Simulation summary

* Y3Au2Al in P4/mmm: DFT (r2SCAN) bulk modulus K 82 GPa
* In4Au5AgSb4 in P-1, No. 2: SevenNet-l3i5 (machine-learned potential) bulk modulus K 57 GPa
* Ca3PBr3 in Pm-3m, No. 221: PET-OMat-S (machine-learned potential) bulk modulus K 37 GPa
* Sn3CeS8 in Pm-3m, No. 221: SevenNet-0 (machine-learned potential) bulk modulus K 72 GPa
* In4PtPd3 in Im-3m, No. 229: DFT-PBEsol bulk modulus K 144 GPa
* Ga2InMg9 in P4/mmm, No. 123: PET-MAD-S 1.6 (machine-learned potential) bulk modulus K 42 GPa
* SrSiS3 in Pm-3m: DFT-PBEsol bulk modulus K 77 GPa
* MnCoPtAl in F-43m: DFT-PBEsol bulk modulus K 203 GPa
* GaZnPu in Imma, No. 74: PET-OMat-S (machine-learned potential) bulk modulus K 68 GPa
* Ti5SbP2 in I4/mcm: PET-MAD-S 1.6 (machine-learned potential) bulk modulus K 120 GPa
* PdCoCaGe2 in I-4m2, No. 119: DFT-PBEsol bulk modulus K 98 GPa
* OsZr4 in P-1, No. 2: DFT-PBEsol bulk modulus K 122 GPa